Mn$_4$As$_3$O in #6 by DFT (r2SCAN) → max. atomic moment 3.53 μ_B, magnetization 0.00 T, absolute value of the spin polarization at E$_F$ 0.0 %, ferromagnetic stabilization energy relative to the lowest competing magnetic order -55 meV per magnetic atom
CoZrBr6 in R3 by r2SCAN+U (remark: the magnetic order is undecided) → max. atomic moment 2.67 μ_B, magnetization 0.00 T, ferromagnetic stabilization energy relative to the lowest competing magnetic order 0.0 meV per magnetic atom
Li$_6$Ge$_3$IrO$_{12}$ in #1 by DFT (r2SCAN) → max. atomic moment 1.04 μ_B, magnetization 0.00 T, ferromagnetic stabilization energy relative to the lowest competing magnetic order -58 meV per magnetic atom
WCr$_2$N$_4$ in #227 by DFT (PBE) → max. atomic moment 2.17 μ_B, magnetization 0.00 T, ferromagnetic stabilization energy relative to the lowest competing magnetic order -192 meV per magnetic atom